Simulation summary

formula; space group; system; method; remark; result
Fe3CoPt2Ni2; Pmmm; [100] axis strained uniaxially by -1.5%; PBEsol; -; "electronic density of states near the Fermi level (within about 0.2 eV) 0.785 states/eV per atom; spin polarisation near the Fermi level -41.50 %; maximum local spin moment 2.788 μ_B; energy relative to the unstrained structure 1.694 meV per atom; uniaxial stress (+ tensile, − compressive) -2.783 GPa"
Ti5Mn4Cu; P4/mmm; -; SOGGA; -; electronic density of states near the Fermi level (within about 0.2 eV) 1.052 states/eV per atom
Mo2ReS3Se3; Cm; -; PBEsol; -; electronic density of states near the Fermi level (within about 0.2 eV) 0.441 states/eV per atom
ErSeI; Pmmn; (001) plane strained biaxially by +1%, remaining dimensions unchanged; rVV10; not the ground state; "electronic density of states near the Fermi level (within about 0.2 eV) 1.688 states/eV per atom; spin polarisation near the Fermi level -82.59 %; maximum local spin moment 2.765 μ_B; energy relative to the unstrained structure 2.347 meV per atom; average in-plane stress (tensile positive) 0.683 GPa"
Cr3Al4; I4/mmm; -2.4% biaxial strain in the (001) plane, other dimensions held; PBEsol; -; "electronic density of states near the Fermi level (within about 0.2 eV) 0.490 states/eV per atom; spin polarisation near the Fermi level -10.24 %; maximum local spin moment 1.767 μ_B; MAE per atom (> 0 for easy axis) 0.020 meV per atom; K_MCA (> 0 for an easy axis) 0.256 MJ/m³; orbital moment m_orb of the most strongly magnetic element 0.001 μ_B"
B2 RuAl; Pm-3m; strained +3% in shear between [001] and [110]; LAK; -; "electronic density of states near the Fermi level (within about 0.2 eV) 0.771 states/eV per atom; ⟨v_F⟩ 5.671 10⁵ m/s; energy relative to the unstrained structure 4.901 meV per atom; shear component of the stress tensor 3.863 GPa"
Cr2Pd3Pt5; Pm; in the ferromagnetic phase; r2SCAN+rVV10; -; "electronic density of states near the Fermi level (within about 0.2 eV) 1.172 states/eV per atom; spin polarisation near the Fermi level 48.67 %; maximum local spin moment 3.278 μ_B"
SrMgPt2Si2; P-3m1; -; HSE06; -; electronic density of states near the Fermi level (within about 0.2 eV) 0.278 states/eV per atom